formula; functional; remark; result
Tc3Ru on amorphous Al2O3; DFT-r2SCAN; "a learned potential made the glass; this method failed a lab check: effective work function on HfO₂"; effective work function 4.104 eV
TaSi3 on amorphous ZrO2; DFT-r2SCAN; "a learned potential made the glass; this method failed a lab check: effective work function on HfO₂"; effective work function 4.005 eV
largely disordered RuZr/a-HfO₂ interface, interfacial oxygen 4.5 nm⁻²; DFT-r2SCAN; "a learned potential made the glass; this method failed its lab check"; effective work function 4.040 eV
largely disordered Ir3Ba on amorphous ZrO2 with 7 O/nm² between them; DFT-r2SCAN; "a learned potential made the glass; this method failed its lab check"; effective work function 4.501 eV
crystalline HfZrN2 on amorphous HfO2 with 2 O/nm² between them; DFT-r2SCAN; "a learned potential made the glass; this method failed its lab check"; effective work function 4.034 eV
crystalline Zr₃V/a-ZrO₂ interface; DFT-r2SCAN; "a learned potential made the glass; this method failed its lab check"; effective work function 3.626 eV
Mn₃Ta/a-ZrO₂ interface; DFT-r2SCAN; "a learned potential made the glass; this method failed a lab check: effective work function on HfO₂"; effective work function 4.143 eV
largely disordered HfRu on amorphous HfSiO4 with 4.5 O/nm² between them; DFT-r2SCAN; "a learned potential made the glass; this method failed its lab check"; effective work function 4.279 eV
crystalline IrRu/a-HfO₂ interface, interfacial oxygen 7 nm⁻²; DFT-r2SCAN; "a learned potential made the glass; this method failed its lab check"; effective work function 5.754 eV
crystalline NiRe/a-ZrO₂ interface, interfacial oxygen 2 nm⁻²; DFT-r2SCAN; "a learned potential made the glass; this method failed its lab check"; effective work function 4.352 eV
crystalline Ta3Ru on amorphous HfO2 with 7 O/nm² between them; DFT-r2SCAN; "a learned potential made the glass; this method failed its lab check"; effective work function 4.007 eV
Fe₃Zr/a-Al₂O₃ interface; DFT-r2SCAN; "a learned potential made the glass; this method failed a lab check: effective work function on HfO₂"; effective work function 3.824 eV
Mo3Pb on amorphous Al2O3; DFT-r2SCAN; "a learned potential made the glass; this method failed a lab check: effective work function on HfO₂"; effective work function 4.086 eV
LuZr/a-SiO₂ interface; DFT-r2SCAN; a learned potential made the glass; "effective work function 3.325 eV; separated-electrode WF 2.943 eV; unrelaxed W_ad 3.436 J m-2"
crystalline Cr₃Ag/a-ZrO₂ interface; DFT-r2SCAN; "a learned potential made the glass; this method failed its lab check"; effective work function 3.858 eV
Ti₃Mo/a-SiO₂ interface; DFT-r2SCAN; a learned potential made the glass; "effective work function 3.861 eV; separated-electrode WF 3.519 eV"
crystalline Ni₃Ti/a-HfSiO₄ interface, interfacial oxygen 2 nm⁻²; DFT-r2SCAN; "a learned potential made the glass; this method failed its lab check"; effective work function 4.567 eV
crystalline ScVN₂/a-HfO₂ interface; DFT-r2SCAN; "a learned potential made the glass; this method failed its lab check"; effective work function 3.841 eV
Pb₃Sn/a-ZrO₂ interface; DFT-r2SCAN; "a learned potential made the glass; this method failed a lab check: effective work function on HfO₂"; effective work function 4.241 eV
Sr₃Ti/a-HfO₂ interface; DFT-r2SCAN; "a learned potential made the glass; this method failed a lab check: effective work function on HfO₂"; effective work function 3.309 eV
largely disordered Hf₃Be/a-HfO₂ interface, interfacial oxygen 7 nm⁻²; DFT-r2SCAN; "a learned potential made the glass; this method failed its lab check"; effective work function 3.522 eV
crystalline Pt3Ta on amorphous ZrO2 with 2 O/nm² between them; DFT-r2SCAN; "a learned potential made the glass; this method failed its lab check"; effective work function 4.853 eV
crystalline Ta₃Pt/a-HfO₂ interface, interfacial oxygen 2 nm⁻²; DFT-r2SCAN; "a learned potential made the glass; this method failed its lab check"; effective work function 3.989 eV
crystalline RuZn/a-ZrO₂ interface, interfacial oxygen 2 nm⁻²; DFT-r2SCAN; "a learned potential made the glass; this method failed its lab check"; effective work function 4.754 eV
largely disordered Ba3Ta on amorphous Al2O3; DFT-r2SCAN; "a learned potential made the glass; this method failed its lab check"; effective work function 2.941 eV
largely disordered Pt₃Lu/a-Al₂O₃ interface, interfacial oxygen 2 nm⁻²; DFT-r2SCAN; "a learned potential made the glass; this method failed its lab check"; effective work function 4.775 eV
Zr₃Os/a-ZrO₂ interface; DFT-r2SCAN; "a learned potential made the glass; this method failed a lab check: effective work function on HfO₂"; effective work function 3.690 eV
crystalline Hf₃W/a-Al₂O₃ interface, interfacial oxygen 7 nm⁻²; DFT-r2SCAN; "a learned potential made the glass; this method failed its lab check"; effective work function 3.337 eV
largely disordered AlCu on amorphous HfSiO4 with 4.5 O/nm² between them; DFT-r2SCAN; "a learned potential made the glass; this method failed its lab check"; effective work function 3.893 eV
Ru₃Be/a-HfO₂ interface; DFT-r2SCAN; "a learned potential made the glass; this method failed a lab check: effective work function on HfO₂"; effective work function 4.237 eV
largely disordered Hf3Rh on amorphous ZrO2 with 7 O/nm² between them; DFT-r2SCAN; "a learned potential made the glass; this method failed its lab check"; effective work function 3.456 eV
crystalline Ir3Ni on amorphous HfO2 with 4.5 O/nm² between them; DFT-r2SCAN; "a learned potential made the glass; this method failed its lab check"; effective work function 5.474 eV